Computed values

Crystal; Symmetry; observed; Functional; Result
AgRb2S4V; Fddd; -; r²SCAN+rVV10; "theoretical density 3.46 g cm⁻³; ΔE vs. competing phases -29 meV atom⁻¹; cohesive energy E_c 3.88 eV per atom"
Sn5Se6; C2/m; -; r²SCAN+rVV10; "theoretical density 5.96 g cm⁻³; ΔE vs. competing phases 46 meV atom⁻¹; cohesive energy E_c 3.47 eV per atom; DOS at the Fermi level 0.33 per eV per atom"
GeMn6Si; P4/mmm; -; DFT-r2SCAN; "theoretical density 7.19 g cm⁻³; ΔE vs. competing phases 0 meV atom⁻¹; cohesive energy E_c 3.71 eV per atom; DOS at the Fermi level 0.43 per eV per atom"
yttrium(III) nitride; P63/mmc; YN (Fm-3m): density 5.9 g/cm³, cohesive energy 1197 kJ/mol (heats of formation); r²SCAN+rVV10; "theoretical density 5.02 g cm⁻³; ΔE vs. competing phases 129 meV atom⁻¹; cohesive energy E_c 6.48 eV per atom"
P3Tc; Pnma; -; DFT-r2SCAN; "theoretical density 5.14 g cm⁻³; ΔE vs. competing phases -3 meV atom⁻¹; cohesive energy E_c 4.63 eV per atom"
Fe15O16; P-1; -; r²SCAN+U; "theoretical density 5.60 g cm⁻³; ΔE vs. competing phases 31 meV atom⁻¹"
silicon monotelluride; Cmc21; -; r²SCAN+rVV10; "theoretical density 4.51 g cm⁻³; ΔE vs. competing phases 58 meV atom⁻¹; cohesive energy E_c 3.68 eV per atom"
Ta3Ti2W; P-1; -; DFT-r2SCAN; "theoretical density 13.15 g cm⁻³; ΔE vs. competing phases 35 meV atom⁻¹; cohesive energy E_c 6.87 eV per atom; DOS at the Fermi level 1.15 per eV per atom"
ThB2C2; P4/mbm; -; DFT-r2SCAN; "theoretical density 8.28 g cm⁻³; ΔE vs. competing phases 21 meV atom⁻¹; cohesive energy E_c 7.16 eV per atom; DOS at the Fermi level 0.21 per eV per atom"
MnNi4; I4/m; -; DFT-r2SCAN; "theoretical density 8.66 g cm⁻³; ΔE vs. competing phases 54 meV atom⁻¹; cohesive energy E_c 4.48 eV per atom; DOS at the Fermi level 0.73 per eV per atom"
Gd2Ni2O5; P4/mmm; -; r²SCAN+U; "theoretical density 8.18 g cm⁻³; ΔE vs. competing phases 276 meV atom⁻¹"
TlSe-type thallium indium sulfide; I4/mcm; -; DFT-r2SCAN; "theoretical density 6.09 g cm⁻³; ΔE vs. competing phases 18 meV atom⁻¹; cohesive energy E_c 3.28 eV per atom"
Fe3Mn; P4/mmm; -; DFT-r2SCAN; "theoretical density 7.61 g cm⁻³; ΔE vs. competing phases 79 meV atom⁻¹; cohesive energy E_c 4.23 eV per atom; DOS at the Fermi level 0.74 per eV per atom"
PZT 20/80; P4; -; r²SCAN+rVV10; "theoretical density 7.94 g cm⁻³; ΔE vs. competing phases 8 meV atom⁻¹; cohesive energy E_c 5.99 eV per atom"
tungsten dinitride; P6422; WN2 (phase not stated): density 7.7 g/cm³ (298 K); DFT-r2SCAN; "theoretical density 5.65 g cm⁻³; ΔE vs. competing phases 173 meV atom⁻¹; cohesive energy E_c 6.15 eV per atom"
Pt3Th; P63/mmc; -; DFT-r2SCAN; "theoretical density 18.01 g cm⁻³; ΔE vs. competing phases 14 meV atom⁻¹; cohesive energy E_c 6.89 eV per atom; DOS at the Fermi level 0.29 per eV per atom"
CaF5Fe; P21/c; density 3.22 g/cm³; r²SCAN+U; "theoretical density 3.19 g cm⁻³; ΔE vs. competing phases 15 meV atom⁻¹"
γ2-Al8Cr5; -; density 4.261 g/cm³ (X-ray); DFT-r2SCAN; "theoretical density 4.08 g cm⁻³; ΔE vs. competing phases 164 meV atom⁻¹; cohesive energy E_c 3.60 eV per atom; DOS at the Fermi level 0.28 per eV per atom"
CeN2Sr; R-3m; -; DFT-r2SCAN; "theoretical density 6.19 g cm⁻³; ΔE vs. competing phases -115 meV atom⁻¹; cohesive energy E_c 5.24 eV per atom"
Sn6V6Y; P6/mmm; -; DFT-r2SCAN; "theoretical density 7.67 g cm⁻³; ΔE vs. competing phases 8 meV atom⁻¹; cohesive energy E_c 4.24 eV per atom; DOS at the Fermi level 0.31 per eV per atom"
AsLi2NaO4; Pmn21; -; DFT-r2SCAN; "theoretical density 3.21 g cm⁻³; ΔE vs. competing phases -9 meV atom⁻¹; cohesive energy E_c 4.33 eV per atom"
CsLiCd3O4; Cm; -; DFT-r2SCAN; "theoretical density 6.25 g cm⁻³; ΔE vs. competing phases 15 meV atom⁻¹; cohesive energy E_c 3.23 eV per atom"
Al2Co3Fe; P-3m1; -; DFT-r2SCAN; "theoretical density 7.01 g cm⁻³; ΔE vs. competing phases 26 meV atom⁻¹; cohesive energy E_c 4.75 eV per atom; DOS at the Fermi level 0.34 per eV per atom"
CoSiTi; Pnma; -; DFT-r2SCAN; "theoretical density 5.80 g cm⁻³; ΔE vs. competing phases -39 meV atom⁻¹; cohesive energy E_c 5.46 eV per atom; DOS at the Fermi level 0.45 per eV per atom"